| formula | case | functional | remark | isotropic C-13 hyperfine coupling of the atom with the largest spin density, charge state 0 [MHz] |
|---|---|---|---|---|
| C on Si's site with added H near the interface of nitrided SiO2 on the polar faces of 4H-SiC | d = 3.2 Å into 4H-SiC, interface 1, 4H-SiC (0001) (Si face)/nitrided SiO$_2$ | HSE06 hybrid DFT | one site in one model; the passivant doesn't stay bonded at the defect; this method missed its lab check | 147.0 |